Simulation summary

DFT-HSE06 predicts that U2Tl3KTe6 [C2/m] has a calculated least direct gap of 1.16 eV. r2SCAN+U+rVV10 predicts that TlGeVI6 [P312] has a volume of 38 Å³ per atom. DFT-r2SCAN gives Li3PuTi2S6 [C2/m] a plasma frequency of 1.27 eV, a rms Fermi velocity of 2.24 ×10⁵ m/s, a resistivity times mean free path of 77.4 ×10⁻¹⁶ Ω m², a lowest plasma frequency of 0.14 eV, a highest plasma frequency of 1.78 eV and a resistivity times mean free path along best axis of 42.6 ×10⁻¹⁶ Ω m². r2SCAN+rVV10 gives Sr2InGaN [P21/m] an absorption of a small sphere in water (400 to 700 nm) of 24 μm²/μm³ and an absorption of a small sphere in water (700 to 1350 nm) of 5.8 μm²/μm³.